Computed values

Crystal & Case & Method & Remark & e²Qq/h (¹⁴N) [MHz] & Voronoi spin population of the atom [electrons] \\
\hline
AlN (aluminium nitride) & germanium–zirconium complex (Ge$_\text{Al}$–Zr$_\text{Al}$), charge +1, spin 1/2, about Cs symmetry, nucleus: N with 1 Ge at 1.85 Å, 2 Al at 1.91 Å and 1 Zr at 2.24 Å, 2.24 Å from the atom with the most spin & PBEsol on HSE06 geometries & this charge is never the stable one & 1.89 & 0.050 \\